DFT results

At the GGA-PBEsol level, substitutional Si on Ti sites at the (131) twin boundary in C54 TiSi2 (1.37 solute atoms per square nanometre, a-axis shortest, c-axis longest) (remark: not checked against measurements) shows a segregation energy from the same sort of site in bulk TiSi2 (negative if bound) (most stable site) of -1.17 eV.